F/Ge(111) at a coverage of one F on every top-layer Ge atom, etch step H(g) → H (on the site's neighbour Ge), with the surface's Ge-Ge parted (the first reaction of H• near the Ge-Ge back bond of (*Ge)3GeF), simulation cell of 1.25 nm²; r²SCAN+rVV10 (remark: a state is metallic, and so sensitive to the k-mesh); bond length d_Ge–H in the product for the bond formed in the reaction 1.54 Å